Calculated properties

1. Tm3Pd4Ge4 (thulium palladium germanide) (#71): r2SCAN ρ 10.19 g cm⁻³, formation energy ΔE_cp relative to the most competing phases -11 meV/atom, density of states at the Fermi level 0.55 per eV per atom
2. intermetallic Ag2Au3Zn3 (#99): PBEsol ρ 13.30 g cm⁻³, formation energy ΔE_cp relative to the most competing phases 24 meV/atom, density of states at the Fermi level 0.26 per eV per atom
3. intermetallic Hf2PtCu (#11): r2SCAN ρ 14.33 g cm⁻³, formation energy ΔE_cp relative to the most competing phases 3 meV/atom, cohesive energy per atom 6.27 eV per atom, density of states at the Fermi level 0.57 per eV per atom
4. Ag2ZnIn2S5 (C2221): r2SCAN ρ 4.74 g cm⁻³, formation energy ΔE_cp relative to the most competing phases 14 meV/atom, cohesive energy per atom 3.32 eV per atom
5. RbYTe2 (rubidium yttrium telluride) (#194): r2SCAN+rVV10 ρ 4.85 g cm⁻³, formation energy ΔE_cp relative to the most competing phases -137 meV/atom, cohesive energy per atom 4.20 eV per atom
6. BiCu3Mg2O6 (bismuth copper magnesium oxide) (#167): r2SCAN ρ 6.00 g cm⁻³, formation energy ΔE_cp relative to the most competing phases 92 meV/atom, cohesive energy per atom 4.36 eV per atom
7. barium dititanate (#62): r2SCAN ρ 4.72 g cm⁻³, formation energy ΔE_cp relative to the most competing phases 1 meV/atom, cohesive energy per atom 6.60 eV per atom; vs expt.: BaTi2O5 (monoclinic, C2): density 5.2 g/cm³ (single crystal)
8. ZnIn2SeS3 (P1): r2SCAN ρ 4.46 g cm⁻³, formation energy ΔE_cp relative to the most competing phases 12 meV/atom, cohesive energy per atom 3.32 eV per atom
9. Sr2Al2Si3 (strontium aluminum silicide) (#12): r2SCAN ρ 3.03 g cm⁻³, formation energy ΔE_cp relative to the most competing phases 50 meV/atom, cohesive energy per atom 3.91 eV per atom, density of states at the Fermi level 0.36 per eV per atom
10. Rb5TbO4 (rubidium terbium oxide) (#59): r2SCAN+rVV10 ρ 4.36 g cm⁻³, formation energy ΔE_cp relative to the most competing phases 24 meV/atom
11. NiTaO4 (nickel tantalum oxide) (#109): r2SCAN ρ 7.93 g cm⁻³, formation energy ΔE_cp relative to the most competing phases 55 meV/atom, cohesive energy per atom 6.19 eV per atom
12. InSn4Bi (C2/m): r2SCAN ρ 7.79 g cm⁻³, formation energy ΔE_cp relative to the most competing phases 219 meV/atom, cohesive energy per atom 2.76 eV per atom, density of states at the Fermi level 0.48 per eV per atom
13. Zr5CoSb3 (zirconium cobalt antimonide) (#193): r2SCAN ρ 7.84 g cm⁻³, formation energy ΔE_cp relative to the most competing phases 16 meV/atom, cohesive energy per atom 5.25 eV per atom, density of states at the Fermi level 0.53 per eV per atom
14. ordered inverse spinel manganese orthotitanate: r2SCAN ρ 4.59 g cm⁻³, formation energy ΔE_cp relative to the most competing phases 8 meV/atom, cohesive energy per atom 5.77 eV per atom; vs expt.: density 4.49 g/cm³ (α)
15. intermetallic AuTl3Bi (#136): r2SCAN ρ 11.58 g cm⁻³, formation energy ΔE_cp relative to the most competing phases 14 meV/atom, cohesive energy per atom 2.42 eV per atom, density of states at the Fermi level 0.36 per eV per atom
16. Sc6FeTe2 (scandium iron telluride) (#189): r2SCAN ρ 4.86 g cm⁻³, formation energy ΔE_cp relative to the most competing phases -5 meV/atom, cohesive energy per atom 4.36 eV per atom, density of states at the Fermi level 0.85 per eV per atom
17. mercuric sulfate (#31): r2SCAN+D4 ρ 6.48 g cm⁻³, formation energy ΔE_cp relative to the most competing phases -74 meV/atom; vs expt.: density 6.47 g/cm³ (rhombic, 293 K)
18. La2IrO6 (lanthanum iridium oxide) (#19): r2SCAN ρ 7.11 g cm⁻³, formation energy ΔE_cp relative to the most competing phases 15 meV/atom, cohesive energy per atom 6.02 eV per atom
19. pilsenite (Bi4Te3) (#166): r2SCAN+rVV10 ρ 8.35 g cm⁻³, formation energy ΔE_cp relative to the most competing phases -8 meV/atom, cohesive energy per atom 2.73 eV per atom, density of states at the Fermi level 0.02 per eV per atom; vs expt.: density 8.45 g/cm³ (pilsenite)
20. Hg2P3Cl (#15): r2SCAN+rVV10 ρ 6.71 g cm⁻³, formation energy ΔE_cp relative to the most competing phases -45 meV/atom, cohesive energy per atom 2.55 eV per atom
21. intermetallic Sc5In2Bi2 (#64): r2SCAN+rVV10 ρ 6.55 g cm⁻³, formation energy ΔE_cp relative to the most competing phases -6 meV/atom, cohesive energy per atom 4.18 eV per atom, density of states at the Fermi level 0.55 per eV per atom
22. SrAlGe (strontium aluminum germanide) (#187): r2SCAN ρ 4.07 g cm⁻³, formation energy ΔE_cp relative to the most competing phases -2 meV/atom, cohesive energy per atom 3.65 eV per atom, density of states at the Fermi level 0.39 per eV per atom
23. Ni7Si3 (nickel silicide) (#12): r2SCAN ρ 7.76 g cm⁻³, formation energy ΔE_cp relative to the most competing phases 32 meV/atom, cohesive energy per atom 5.12 eV per atom, density of states at the Fermi level 0.52 per eV per atom
24. Y3SbO7 (#63): r2SCAN ρ 5.72 g cm⁻³, formation energy ΔE_cp relative to the most competing phases -53 meV/atom, cohesive energy per atom 6.41 eV per atom